According to PET-OMat-S (machine-learned potential), the MgPbS2(11-20) surface in R-3m, #166 (3.9 Å film) has a surface energy of 0.2 J m⁻².
At the PET-OMat-S (machine-learned potential) level, the Br3HgRb(001) surface in C2/m, #12 (5.1 Å film) shows a surface energy of 0.0 J m⁻².
At the vdW-DF-C09 level, the Al3Cu4Ir3(100) surface in P2/m, #10 (5.6 Å film) (remark: doubtful: it includes the strain energy of another functional's geometry) shows a surface energy of 2.4 J m⁻².
At the PBEsol level, the CaGaScZn(110) surface in F-43m, #216 (4.9 Å film) shows a surface energy of 0.8 J m⁻².
According to r2SCAN, the CaCl3Rb(100) surface in I4/mcm, #140 (11.0 Å film) has a surface energy of 0.3 J m⁻².
According to MACE-MPA-0 (machine-learned potential), the Hf2N2TiZr(010) surface in Amm2, #38 (7.5 Å film) has a surface energy of 2.1 J m⁻².
At the HSE06 level, the (10-10) surface of Hf2ZrC2N in P-3m1 (8.4 Å film) (remark: doubtful: it includes the strain energy of another functional's geometry) shows a surface energy of 4.1 J m⁻².
At the HSE06 level, the N4NbTi4(100) surface in I4/m, #87 (13.3 Å film) (remark: doubtful: it includes the strain energy of another functional's geometry) shows a surface energy of 2.4 J m⁻².